Simulation summary

Formula & Symmetry & Method & Calculated bandgap [eV] \\
\hline
Sr2PdPt3Sb4 (strontium palladium platinum antimonide) & P-4m2 & HSE06 hybrid DFT & 0.00 \\
C12H17NO4S & P21 & r2SCAN+rVV10 & 3.69 \\
CsK5F6 (cesium potassium fluoride) & C2/m & HSE06 hybrid DFT & 7.89 \\
LiBa4W2N7 & P2/c & HSE06 hybrid DFT & 3.02 \\